DFT results

Compound  Space group  System  Theory  Remark  Result  experiment
NbOSe  Cmmm  -  SevenNet-0 (machine-learned potential)  -  bulk modulus K 128 GPa  -
PtNi3SiGe3  Pm  -  SCAN  -  average DOS within approximately ±0.2 eV of the Fermi level 0.310 states/eV per atom  -
Ag4VO4  I-4  -  PBEsol  -  lattice parameter along the a axis 7.789 angstrom; lattice constant c 4.240 angstrom; mass density 7.055 g/cc; average nearest-neighbor distance 1.953 angstrom  -
cubic Heusler Ni2MnGa  -  under uniaxial strain of +1.5% in the [111] direction  PBE  -  calculated band gap 0.00 eV  unstrained Ni2MnGa (phase not stated): band gap = 0 eV (metallic, no gap)
NaTaN2  R-3m  +4.5% biaxial strain in the (0001) plane  PBEsol  -  energy difference ΔE with respect to the unstrained lattice 66.51 meV per atom; ⟨σ∥⟩ (tension positive) 18.65 GPa  -
delta-molybdenum mononitride  P63mc  under biaxial strain of -1% in the (0001) plane  PBE+rVV10L  -  average DOS within approximately ±0.4 eV of the Fermi level 0.417 states/eV per atom  -
Ni3In2Sb2  C2/m  under biaxial strain of +3% in the (001) plane  r²SCAN  -  lattice parameter along the a axis 12.74 angstrom; b lattice parameter 4.227 angstrom; lattice constant c 4.956 angstrom; mass density 8.252 g/cc; average nearest-neighbor distance 2.575 angstrom; shortest Ni nearest-neighbour distance 2.527 angstrom  -
Li2Sn2C3  R3m  -  SevenNet-l3i5 (machine-learned potential)  without LO-TO splitting  ω_max(Γ) 619 cm⁻¹  -
Al6As5Sb  P3m1  -  GLLB-SC  -  electron effective mass m* 0.34 m0  -
ordered Cd0.5Hg0.5Se  P-4m2  -  r2SCAN+rVV10  -  volume per atom 28.9 Å3/atom  -
ordered Sn1.5Ge1.5N4  C2  -  PET-OMAD-S (machine-learned potential)  -  E_form 0.05 eV/atom  -
SnOS  P4/nmm  -  PET-OMat-S (machine-learned potential)  -  volume per atom 16.5 Å3/atom  -